First-principles data

## a free-standing (101) film of 6 cation layers cut from tetragonal (P42/nmc) HfO2, indexed on a 3.6 × 3.6 × 5.2 Å cell, bare, doped with 2 Sm for Hf and 1 O vacancy per 45 Å² cell, dopants in the second cation layer
PBEsol on r²SCAN+rVV10 geometries results
remark: not checked against measurements; the doped film is only metastable
solution energy (taking up bixbyite Sm2O3 and giving off monoclinic HfO2): -0.677 eV per Sm
change on doping in the vacuum-level step (face near the dopants minus far face): -1.20 eV